Computed values

clean Ir(111), C atom (in C11H10Co2O5; bonded to O and Co; one of 3 alike) of the adsorbed product of the step CCTBA → CO* + C11H10Co2O5* (CCTBA dissociates at its Co-C bond), coverage 0.98 per nm²; r²SCAN ΔSCF on r²SCAN+rVV10 geometries (remark: not checked against measurements; the product may have lower forms); initial-state part of the C 1s shift (relative to C bonded to O and Co in gaseous CCTBA, a mean over 6 such atoms, after adding the adsorbate-free surface's work function): 0.46 eV
(0001) face of hexagonal-phase La$_{2}$O$_{3}$ after hydroxylation, with OH at an areal density of 10.0 nm⁻², C atom (in C9H24N3Zr; bonded to 3 H and C; one of 3 alike) of the adsorbed product of the step O-H* + Zr(NEtMe)4 → O-Zr(NEtMe)3* + HNEtMe, coverage 0.83 per nm²; r²SCAN ΔSCF on r²SCAN+rVV10 geometries (remark: not checked against measurements; one of several forms of this termination; the surface is metastable, as it has a lower form; the product may have lower forms); initial-state part of the C 1s shift (relative to C bonded to 3 H and C in gaseous Zr(NEtMe)4): -0.42 eV
clean TiN(100) surface, C atom (in C4H13N2Si; bonded to 3 H and N; one of 4 alike) of the adsorbed product of the step SiH(NMe2)3 → SiH(NMe2)2* + NMe2*, coverage 0.86 per nm²; r²SCAN ΔSCF on r²SCAN+rVV10 geometries (remark: not checked against measurements; the program warned about the relaxation's electronic state; the product may have lower forms); initial-state part of the C 1s shift (relative to C bonded to 3 H and N in gaseous SiH(NMe2)3, after adding the adsorbate-free surface's work function): -0.30 eV
hydroxylated monoclinic ZrO2(-111), with 4.5 bridging OH per nm², C atom (bonded to 2 O, and to O and Zr of the surface) of intact adsorbed CO2, coverage 0.75 per nm²; r²SCAN ΔSCF on r²SCAN+rVV10 geometries (remark: not checked against measurements; a bond of the surface opens); C 1s binding-energy shift excluding final-state relaxation, relative to C coordinated to 2 O in gaseous CO$_{2}$: -0.30 eV
bare AlN(10-10), C atom (bonded to 2 F and 2 C; one of 4 alike) of intact adsorbed octafluorocyclobutane, coverage 1.08 per nm²; r²SCAN ΔSCF on r²SCAN+rVV10 geometries (remark: not checked against measurements); initial-state part of the C 1s shift (relative to C bonded to 2 F and 2 C in gaseous C4F8): 0.63 eV
clean Cu(111), C atom (bonded to 3 H and N; one of 8 alike) of intact adsorbed Ge(NMe2)4, coverage 1.14 per nm²; r²SCAN ΔSCF on r²SCAN+rVV10 geometries (remark: not checked against measurements); initial-state part of the C 1s shift (relative to C bonded to 3 H and N in gaseous Ge(NMe2)4, after adding the adsorbate-free surface's work function): 1.86 eV